Simulation summary

HSE06 run on AlAs, (10-10) film, about 14 Å thick, with P for the outermost As finished: computed smallest direct gap = 2.432 eV
PBE run on ordered In0.5Ga0.5P0.25As0.75 (#160), neutral antisite gallium on the indium sublattice (next to 3 As and 1 P), 32-atom cell, from the pure elements finished: formation energy = -0.34 eV
LDA run on ordered AlAs0.5Sb0.5(010) slab (#8), 5.3 Å film finished: work function = 4.18 eV
PBE run on ε-triiron nitride, neutral oxygen interstitial, 24-atom cell finished: density of states within about 0.4 eV of the Fermi level = 0.888 states/eV per atom, spin polarisation near the Fermi level = -35.96 %, net spin moment of the cell = 36.63 μB, largest spin moment on one atom = 2.315 μB
PBE+D3(BJ) run on tin germanide (SnGe2) (#12), (100) surface plane, 12.6 Å film, hydrogen-capped finished: ionization potential = 4.38 eV
GFN1-xTB (tight binding) run on platinum diselenide, neutral selenium vacancy in a sheet, 36-atom cell finished: computed widest gap near the Fermi level = 0.670 eV, computed gap between filled and empty levels = 0.670 eV
MACE-MPA-0 (machine-learned potential) run on lithium palladium gallium chloride (LiPdGaCl6) (#163), substitutional silicon on the gallium site, 1 in 4 finished: substitution energy = 0.12 eV
LDA run on cesium iodide, (001) film, about 8 Å thick finished: electron affinity = 1.74 eV
optB88-vdW run on ordered Hg0.8Zn0.2S (#160) (remark: doubtful: it includes the strain energy of another functional's geometry) finished: formation energy = -0.50 eV per atom
PBEsol run on tin silicide (SnSi2) (#8), neutral silicon vacancy (next to 1 Si and 3 Sn), 30-atom cell finished: computed gap between filled and empty levels = 0.000 eV
BLYP run on intermetallic CuRu3 (#221) finished: computed band gap = 0.00 eV
RPBE run on Pd (Fm-3m), (111) surface, 4.5 Å film (remark: doubtful: it includes the strain energy of another functional's geometry) finished: surface energy = 1.03 J/m² [expt.: Pd (fcc, Fm-3m): mean surface energy = 2.1 J/m²]
MACE-MPA-0 (machine-learned potential) run on ordered In0.5Ga0.5N (#156), substitutional zinc on the gallium site, 1 in 9 finished: substitution energy = 1.12 eV
PET-MAD-S 1.6 (machine-learned potential) run on hcp magnesium, neutral nitrogen interstitial, 36-atom cell, from the pure elements finished: formation energy = -1.52 eV
PBEsol run on lutetium arsenate (#141) finished: lattice constant a = 6.956 Å, lattice constant c = 6.222 Å, density = 6.925 g/cm³, mean distance to the nearest neighbour = 1.788 Å, mean distance from As to its 4 nearest neighbours = 1.697 Å [expt.: a = 6.949, c = 6.227 Å (zircon)]
PBEsol run on MoAlB MAB phase (#63), substitutional nitrogen on the boron site, 1 in 10 finished: density of states within about 0.4 eV of the Fermi level = 0.261 states/eV per atom
PBE run on TaNbO5 (Pmn21) finished: formation energy = -2.78 eV per atom
PET-OMat-S (machine-learned potential) run on Fe5Co4Ni (P4/mmm), (110) surface, 4.0 Å film finished: surface energy = 2.14 J/m²
MACE-MPA-0 (machine-learned potential) run on hafnium zirconium titanium nitride (HfZrTiN3) (#156), neutral nitrogen vacancy (next to 3 Ti and 3 Zr), 24-atom cell, from the pure elements finished: formation energy = 2.80 eV
optB88-vdW run on ordered LiTa0.5Nb0.5S3 (#146) finished: computed band gap = 0.84 eV
SCAN run on alpha-CsReO4 (I41/amd) (remark: doubtful: it includes the strain energy of another functional's geometry) finished: formation energy = -1.98 eV per atom [expt.: CsReO4 (Pnma): formation enthalpy = -1076 kJ/mol (298 K)]
MACE-MPA-0 (machine-learned potential) run on Ga2NAs(11-20) slab (#160), 5.4 Å film finished: surface energy = 0.46 J/m²
PBEsol run on ordered Mg0.5Hg0.5Te(11-20) slab (#160), 4.6 Å film finished: surface energy = 0.23 J/m²
PBE+D3(BJ) run on ScVAs2Br2 (#6), sheet, 1 layer finished: mean distance to the nearest neighbour = 2.502 Å, height between the outermost atoms = 3.405 Å, lattice constant a = 3.554 Å, lattice constant b = 6.333 Å